Calculations on an O vacancy in amorphous InGaZnO4 of low density (5.53 g/cm³) (168-atom sample no. 1) with r2SCAN (remark: a learned potential made the glass; not checked against measurements; the RPA puts such levels lower in energy) yield a thermodynamic (+2/0) level measured downwards from the conduction band minimum, with the site optimized separately for each charge state of -0.29 eV. Calculations on MoO2Cl2 adsorbed on a full inhibitor layer of pinacolborane (bound by HBpin + H* → BC6H12O2* + H2; 2.8 per nm²) on amorphous SiO2 with 4.1 OH per nm² (1.45 nm² cell) with transition-state theory on HSE06-D3(BJ)//r2SCAN+rVV10 (remark: not checked against measurements; one patch of a glass that a learned potential made; the reference layer relaxed to a lower form; the slab has a lower form; with estimated vibrations) yield a log10[k_des,mol (s⁻¹)] at 250 °C of 12.6. With RPBE//rev-vdW-DF2, we obtain for RuCp2 adsorbed on Ru(0001) precovered with 7.5 NH per nm² (1.59 nm² cell) (remark: the same calculation in rev-vdW-DF2 missed its lab check on clean surfaces) an adsorption energy E_ads (negative = bound) of 0.29 eV. With r2SCAN+rVV10, we obtain for a slab model of the tetragonal HfO2 (110) surface (P42/nmc, free-standing, 3 cation layers) (indexing cell: 3.6 × 3.6 × 5.2 Å, adsorbates: none) (remark: not checked against measurements; the film left that phase as it relaxed, and what it became depends on the search) a surface excess stress per side of the slab, parallel to the 5.04 Å cell axis (negative if compressive) of 0.53 N/m, a surface excess stress per side of the slab, at right angles to the 5.04 Å cell axis (negative if compressive) of 1.32 N/m and a per-face excess shear stress magnitude along the 5.04 Å cell vector of 0.03 N/m.